the first intermediate in the aqueous cleavage of the Si-O bond of SiF3-OSn(OH)3 (a cluster model of a silicate of Sn) by acid hydrolysis with H3O⁺, 3 further explicit waters, etchant at 1 mol/L, associative path; at this point: adduct; B3LYP-D4/C-PCM; length of the Si–O bond to the leaving group: 1.645 angstrom
zinc-blende gallium arsenide, pair made of a nitrogen atom occupying an arsenic lattice site and a selenium atom occupying an arsenic lattice site, charge 0, spin 1/2, about Cs symmetry, nucleus: N with 4 Ga at 2.04 to 2.07 Å, part of the defect, 2.04 Å from the atom with the most spin; PBEsol on HSE06 geometries (remark: this charge is never the stable one; the cell is far too small for this state); isotropic ¹⁴N hfcc: 99.8 MHz; axial part b of the ¹⁴N hyperfine interaction (A∥ = a$_{iso}$ + 2b): 0.33 MHz; quadrupolar coupling constant C$_Q$ for nitrogen-14: -0.16 MHz; Voronoi spin population of the atom: 0.052 electrons
wurtzite aluminum nitride [P6$_3$mc], pair made of a silicon atom occupying an aluminum lattice site and a zinc atom occupying an aluminum lattice site, charge +1, spin 1/2, about C1 symmetry, nucleus: Al with 4 N at 1.87 to 1.90 Å, 1.9 Å from the atom with the most spin; PBEsol on HSE06 geometries; aluminum-27 nuclear quadrupole coupling eQV_zz/h: 4.11 MHz; Voronoi spin population of the atom: 0.000 electrons
ordered Hf$_{0.5}$Zr$_{0.5}$O$_2$ [Pc], pair made of a lanthanum atom occupying a zirconium lattice site and a hydrogen interstitial defect, alloy with ordered site occupancies, energetically preferred defect structure taken separately for each charge; DFT-HSE06 (remark: not checked against measurements); P$_{min}$ (q = -2, E$_F$ at VBM), lowest principal value of the elastic dipole tensor P$_{ij}$ (P > 0 for expansion): 13.0 eV; intermediate principal value of the elastic dipole tensor (positive = expansive) for charge state -2, Fermi level at the VBM: 18.3 eV; maximum principal elastic dipole, charge -2, E$_F$ − E$_{VBM}$ = 0 (positive for expansion): 31.9 eV